{"formula": "Cd₂HgTe₃", "sg": "Pmn2₁", "xc": "r²SCAN", "lattice constant a [Å]": 4.644, "lattice constant b [Å]": 13.92, "lattice constant c [Å]": 6.558}
{"formula": "Rh₃CoRu₃Ti", "sg": "Pmm2", "xc": "PET-OMat-S (machine-learned potential)", "transverse speed of sound in a polycrystal [km/s]": 3.183, "elastic Debye temperature [K]": 441.9}
{"formula": "V₂GeO₆", "sg": "C2/m", "case": "(100) surface plane, 20.6 Å thin film", "xc": "vdW-DF2", "net magnetic moment [μB per atom]": 0.22}
{"formula": "BaYIn₂", "sg": "P4/mmm", "case": "(110) surface plane, 11.0 Å thin film", "xc": "r²SCAN", "density of states within about 0.2 eV of the Fermi level [states/eV per atom]": 0.489}
{"formula": "Na3NbS2Se2", "sg": "Fmm2", "case": "neutral Se-on-Nb antisite, 32-atom cell", "xc": "PBEsol", "net spin moment of the cell [μB]": 0.995, "largest spin moment on one atom [μB]": 0.229}
{"formula": "SnGe₃Pb₅C", "sg": "R3m", "xc": "HSE06", "density of states within about 0.4 eV of the Fermi level [states/eV per atom]": 0.351}
{"formula": "Mg₄La₂PdAu", "sg": "Amm2", "case": "Cu-on-Au substitution, 1/4 substitution", "xc": "HSE06", "density of states within about 0.4 eV of the Fermi level [states/eV per atom]": 0.486}
{"formula": "Mg3YZn3", "sg": "P63/m", "xc": "r²SCAN", "lattice constant a [Å]": 8.428, "lattice constant c [Å]": 4.550, "density [g/cm³]": 4.247, "mean distance to the nearest neighbour [Å]": 2.761, "shortest distance between two atoms [Å]": 2.720}
{"formula": "FeSi-type RuGe", "case": "Cl-on-Ge substitution, dopant: Cl, 25%", "xc": "WC", "theoretical gap between filled and empty levels [eV]": 0.000}
{"formula": "Pb₂HgO₂Cl₂", "sg": "C2/m", "case": "(010) surface plane, 7.8 Å thin film", "xc": "PBEsol", "ionization potential [eV]": 5.81}
{"formula": "MgLaSn", "sg": "P63/mmc", "case": "Bi substituting for Sn, 1 in 12", "xc": "r²SCAN", "density of states within about 0.4 eV of the Fermi level [states/eV per atom]": 0.298}
{"formula": "LuTlPo2", "sg": "R-3m", "xc": "PBEsol", "remark": "without LO-TO splitting", "highest zone-center phonon frequency [cm⁻¹]": 123}